Simulation summary

A surface Si atom (bonded to 3 Si; 0.7 Å below the surface's top heavy atom; one of 4 alike) of bare Si(100) slab with p(2×2) dimer buckling was studied in r2SCAN on r2SCAN+rVV10 geometries (remark: less sure, as electrons probably drifted into a level that the hole pulls down), where its atoms-in-molecules (AIM) charge on Si with the core vacancy present and its charge counted equals -1.14 e.

Within B2GP-PLYP-D3(BJ)//ωB97X-D3(BJ), H⁻ production by DEA to gas-phase GeH2FCl with GeHFCl as the neutral fragment (remark: not checked against measurements) is found to have a thermodynamic energy threshold E_thr at 0 K of 2.91 eV.

A (310)-oriented surface of tungsten silicide WSi2 (C11b structure, unreconstructed, vicinal to (110)) was studied in LDA on rescaled PBEsol geometries (remark: not checked against measurements), where its surface energy γ equals 2.90 J/m2.

CH2CNC* + O* -> CHCNC* + OH* on Ru (10-15) was studied in r2SCAN+rVV10//rev-vdW-DF2 (remark: not checked against measurements), where its reaction energy at infinite separation of the adsorbed species equals 0.27 eV.

the first transition state in the aqueous cleavage of the Si-O bond of SiF3-OSiF3 (a cluster model of SiO2) by water (3 further explicit waters, in pure water, associative path; at this point: Si-O forms) was studied in ωB97M-V/SMD//B3LYP-D4, where its Wiberg bond order (WBO) of the silicon–oxygen bond to the leaving group equals 0.71, its IAO charge on the central Si atom equals 2.13 e, its IAO atomic charge on the departing O atom equals -1.02 e and its Wiberg index of the developing Si···O bond equals 0.13.

the reaction Ru(Me-amd)(CO)2* → Ru(CO)2* + Me-amd* on Ru/Si-terminated CsCl-type RuSi(110) (Me-amd: N,N'-dimethylacetamidinate) was studied in rev-vdW-DF2 (remark: the saddle has no imaginary mode on a rigid slab; the surface itself rearranges), where its Ru-N bond length in the transition state (breaking bond) equals 2.66 angstrom, its total net Bader charge of the adsorbed species in the TS geometry equals -1.25 e and its zero-point energy contribution to the forward activation barrier equals -0.01 eV.

Within HSE06, AlB2-type VB2 (space group P6/mmm, No. 191) (remark: not checked against measurements; this method has a lower state, which isn't used) is found to have a SF, summed over both spins of 40.1 Å⁻², an average carrier speed at the Fermi level of 6.84 ×10⁵ m/s and a DOS at EF of 0.326 states/(eV atom).

The reaction O-H* + Ti(NMe2)4 → O-Ti(NMe2)3* + HNMe2 (Ti(NMe2)4 = tetrakis(dimethylamido)titanium) at a full inhibitor layer of butanethiol (bound by BuSH + OH* → C4H9S* + H2O; 2.7 per nm²) on a-TiO2 slab with 4.1 surface OH per nm² (1.46 nm² cell) was studied in r2SCAN+rVV10 (remark: not checked against measurements; a surface atom is drawn up, over an unknown barrier; one patch of a glass that a learned potential made; the separated products may be too high), where its energy of the separated products relative to the separated reactants equals -0.70 eV.

Within r2SCAN+rVV10, the perovskite phase of BiScO3 (stress-free, space group R3c) (remark: not checked against measurements) is found to have a VBM O fraction of 0.79, a VBM Bi fraction of 0.19, a Bi character of the CBM of 0.57, an O character of the CBM of 0.36 and a Sc character of the CBM of 0.06.

AlN:Sc (layered hexagonal, planarity enforced, 41.7% of cation sites, adjacent (0001) planes filled sequentially) (stress-free, Al28Sc20N48 cell) was studied in r2SCAN+rVV10 (remark: not checked against measurements), where its energy difference from the wurtzite phase, E − E_wurtzite equals 7.4 meV per formula unit.

Within rev-vdW-DF2 on r2SCAN+rVV10 geometries, the reaction Si-O + H2O → Si-OH + H-O of one molecule with one Si-O bond in low-density amorphous SiO2 (at one 1.63 Å bond picked as typical, with the attacked Si bonded to 4 O, and the leaving O to 2 Si at an angle of 127° to the bond) (remark: barely checked against measurements; the glass is a bond-switching model; probably about 0.2 eV too low, to judge by coupled cluster on molecules) is found to have an energy of the activated complex relative to the free gas and the bare glass of 1.42 eV and a reaction barrier measured from the molecule's most stable state beside the bond of 1.85 eV.

Within r2SCAN + harmonic transition-state theory, a Si dangling bond (backed by three C) near the interface of SiO2 on the polar faces of 4H-SiC (model 3) (0.6 Å into the 4H-SiC from interface 1, the Si face, (0001), of 4H-SiC against SiO2, total charge 0, reaction: Si-H → bare Si + H in a nearby bond) (remark: one path at one site in one model; the bonds that change differ from those named; only H's modes are counted; no tunnelling; the same calculation in HSE06 missed its lab check) is found to have a forward kinetic isotope effect, kH/kD, at 125 °C of 1.2, a forward kinetic isotope effect, kH/kD, at 400 °C of 1.2, a kH/kD for the reverse reaction at 125 °C of 1.6 and a kH/kD for the reverse reaction at 400 °C of 1.5.

A C atom (bonded to H, 2 C and Mg; one of 2 alike) of intact adsorbed MgCp2 on clean Mo(110) surface (coverage 0.89 per nm²) was studied in RPBE ΔSCF on r2SCAN+rVV10 geometries (remark: not checked against measurements; partly dissociated, with a bond stretched by over 18%), where its core-level C 1s binding-energy shift (relative to C bonded to H, 2 C and Mg in gaseous MgCp2, after adding the adsorbate-free surface's work function) equals -1.23 eV.

The reaction Al(CH3)3(g) + H* → Al(CH3)2* + CH4(g) (exchange with a surface group; the two bonds swap partners) at a surface C atom on H-terminated 4H-SiC(000-1) (0.98 nm² cell) was studied in HSE06-D3(BJ)//r2SCAN+rVV10 with a CCSD(T) cluster correction (remark: not checked against measurements), where its E(pre-reaction complex) − E(surface) − E(gas-phase reactant) equals -0.54 eV, its energy of the separated products relative to the separated reactants equals -0.84 eV, its pre-desorption reaction energy E_rxn (vs. separated reactants) equals -1.02 eV and its energy required to desorb the gaseous product equals 0.18 eV.

XeF2 adsorbed on bare Cu(111) (coverage 1.14 per nm², reacted: split into Xe (unbound) and 2 × F (on Cu), 2 Xe-F bonds opened) was studied in r2SCAN+rVV10, where its summed Bader charge over the original adsorbate atoms equals -1.40 e and its adsorption-induced work function change equals -0.05 eV.

Within ωB97M-V/SMD//B3LYP-D4, aqueous-phase HF attack on a GeH(GeH3)2–H cluster representing germanium with cleavage of the Ge–H bond (2 further explicit waters, etchant at 1 mol/L, direct path with no adduct) (remark: this method missed its lab check) is found to have an electronic energy of the reactant complex relative to the isolated reactants of -20.2 kJ/mol, an electronic energy of the transition state relative to the separated reactants (Ge-F forms, Ge-H breaks and H transfer) of 109.2 kJ/mol and an electronic energy of the post-reactive complex measured from the reactants at infinite separation of -13.3 kJ/mol.

Within LDA, anatase TiO2 with 2 Ga for Ti and 1 Mo for Ti in 16 formula units (lowest arrangement found, stress-free, space group P-4m2, the ideal anatase cell's axes a ≤ b) (remark: not checked against measurements) is found to have a unit-cell dimension a of 3.735 angstrom, a lattice constant b of 3.735 angstrom, a unit cell parameter c of 9.570 angstrom and a cell volume per formula unit of 33.38 Å³.

Within PBE0-D3(BJ), the gas-phase reaction Mg(guan)2 → Mg(guan) + guan (guan: N,N'-diisopropyl-2-dimethylamidoguanidinato) is found to have a d(Mg-N) to the leaving ligand in the reactant of 2.049 angstrom, a Wiberg-Mayer bond order to the leaving group (total) of 0.37, a QTAIM charge of the leaving ligand in the reactant of -0.85 e and an electronic dissociation energy to unrelaxed fragments of 498 kJ/mol.

gaseous Cu(CNMe) (name: (methyl isocyanide)copper) was studied in ωB97M-V//ωB97X-D3(BJ), where its cation relaxation energy (E_relaxed − E_neutral geometry) equals -0.04 eV.

Within r²SCAN, an O atom (bonded to 1 In, 2 Ga and 1 Zn; 2.62 Å from the defect) at an O vacancy holding one H (charge +1; as H on metal; the missing O was bonded to 2 In and 1 Ga; nearest metals Ga at 1.9 Å, In at 2.3 Å, In at 2.6 Å, Zn at 2.8 Å and In at 3.1 Å) in a-InGaZnO4 model prepared by cooling at 270 K/ps (remark: not checked against measurements; a learned potential made the glass; without the cell's charged background, about 0.2 eV higher per unit of positive charge; with the core hole its sign may differ) is found to have an initial-state O 1s core-level shift (CLS) from the mean O binding energy in the defect-free film of 1.01 eV and an initial-state chemical shift of the O 1s XPS binding energy from the same atom's defect-free value of 0.35 eV.

Within CCSD(T)//ωB97X-D3(BJ), the process LiCl(g) + e⁻ → Li⁺(g) + Cl(g) + 2e⁻ (remark: not checked against measurements) is found to have a thermodynamic energy threshold E_thr at 0 K of 10.16 eV.

an La_Hf + V_O complex at the (010)-plane 180° domain wall in Pca2₁ orthorhombic Hf0.5Zr0.5O2 (with the tetragonal pattern reversed and the polar layers in register, which is locally Pbca, cations ordered in planes that alternate along c, charge +1, defect at (0, 0, 0) and (-0.25, -0.25, -0.25) of the non-polar parent's cell, 3-fold O site, one defect per 53 Å² of wall, wall moving with oxygen crossing the cation plane) was studied in r2SCAN+rVV10 (remark: not checked against measurements; uncorrected for its images' field, which can attract the wall), where its barrier to the wall stepping through the defect in the more favourable direction equals 0.638 eV, its ΔE‡ of the domain-wall step through the defect, harder direction equals 1.849 eV, its maximum cumulative energy rise as the domain wall passes the defect, easier direction equals 0.854 eV and its maximum cumulative energy rise as the domain wall passes the defect, harder direction equals 2.069 eV.

the gas-phase dissociative ionization e⁻ + V(O)H3 → VH3⁺ (rearranged) + O + 2 e⁻ was studied in CCSD(T)//ωB97X-D3(BJ) (remark: not checked against measurements; a large triples correction), where its thermodynamic energy threshold E_thr at 0 K equals 13.56 eV.

Within ωB97M-V//ωB97X-D3(BJ), the gas-phase dissociative electron attachment e⁻ + Si(OH)2 → Si(OH)⁻ + OH (remark: not checked against measurements) is found to have a thermodynamic energy threshold E_thr at 0 K of 5.10 eV.